First-principles data

| compound | symmetry | system | method | ¹⁷O quadrupole coupling constant [MHz] | Voronoi atomic spin population ρ [electrons] |
|---|---|---|---|---|---|
| monoclinic HfO2 | P21/c, No. 14 | substitutional Tc impurity at the Hf site, charge +1, spin 1, about C1 symmetry, nucleus: O with 1 Tc at 2.13 Å, 3 Hf at 2.19 to 2.27 Å and 2 O at 2.42 to 2.44 Å, 2.13 Å from the atom with the most spin | r²SCAN on HSE06 geometries | -4.19 | 0.001 |